Computed values

compound  space group  system  theory  remark  result
Sc$_2$YSb$_3$(1 0 0)  I4/mmm  4.2 Å film  HSE06 hybrid DFT  -  calculated minimum direct energy gap 1.592 eV
Sn$_4$Ag$_{11}$Ni  Pmm2  -  r2SCAN meta-GGA  -  N(E) within ~0.4 eV of E$_F$ 0.324 states/eV per atom
Al$_8$AgY$_2$  Cmmm  tin at the aluminum position (site 2 of 3), 1 in 24  r2SCAN meta-GGA  -  a-axis lattice constant 6.150 Å; cell length b 6.155 Å; cell parameter along the c axis 11.21 Å; average bond length at the dopant site (12 nearest neighbors) 3.114 Å; atomic volume change ΔΩ/Ω$_0$ 1.540 %
GaNi$_2$S$_3$  Cc  neutral sulfur vacancy (site 3 of 3), 36-atom cell, from the pure elements  GGA-PBEsol  -  formation energy E$_f$ 2.63 eV
In$_3$AgP$_2$Te$_2$  P$\bar{4}$m2  -  BLYP  -  calculated electronic gap between occupied and empty levels 0.000 eV
Ca5Mg4Y  P4/mmm  (110) surface, 5.5 Å film  GGA-PBEsol  doubtful  N(E) within ~0.2 eV of E$_F$ 1.085 states/eV per atom
Ta3NbP4  Imm2  neutral P vacancy (next to 2 Nb and 4 Ta), 32-atom cell  HSE06 hybrid DFT  -  N(E) within ~0.4 eV of E$_F$ 0.221 states/eV per atom
NiCoIr$_2$  I4/mmm  -  r²SCAN+rVV10  -  N(E) within ~0.4 eV of E$_F$ 1.016 states/eV per atom; spin polarisation of the electronic states near the Fermi level 9.54 %; maximum local spin moment 2.153 Bohr magnetons
Cs3Li2Br5  Cm  Se substituting for Br (3-fold site), 1 in 15  r2SCAN meta-GGA  -  a-axis lattice constant 7.484 Å; cell length b 25.46 Å; cell parameter along the c axis 4.411 Å; average bond length at the dopant site (3 nearest neighbors) 2.595 Å; atomic volume change ΔΩ/Ω$_0$ -0.216 %
Hf5CN4  C2/m  (100) surface, 4.6 Å film  GGA-PBEsol  -  surface energy γ 2.98 J m-2
CuMg$_3$S$_2$Te$_2$  C2  -  SevenNet-0 (machine-learned potential)  -  Hill shear modulus 11.17 GPa; VRH Young's modulus 30.97 GPa; highest phonon frequency at q = 0 for the cell used in the calculation 321.9 cm^-1; mixing energy relative to Cu$_2$STe and Mg$_2$STe in the I$\bar{4}$2d structure 31.11 meV/atom; Hill-averaged Poisson ratio 0.387; longitudinal sound velocity v$_l$ (polycrystalline) 4.103 km/s
Ga$_4$ZnMnO$_8$  F$\bar{4}$3m  -  WC  -  maximum local spin moment 4.277 Bohr magnetons
Sn$_2$Nb  I4/mmm  -  r²SCAN+D3(BJ)-ATM  -  N(E) within ~0.2 eV of E$_F$ 0.359 states/eV per atom; average Fermi velocity 6.266 10⁵ m/s
Bi$_2$Sb$_2$Te$_3$(11$\bar{2}$0)  R$\bar{3}$m  4.4 Å film  r2SCAN meta-GGA  -  E$_{vac}$ − E$_F$ 4.26 eV
TiPd3Zn2  P4/mmm  -  DFT-LDA  -  N(E) within ~0.2 eV of E$_F$ 0.600 states/eV per atom; maximum local spin moment 0.000 Bohr magnetons
BaSr2AlO  P4/mmm  -  MACE-MPA-0 (machine-learned potential)  -  bulk modulus 38 GPa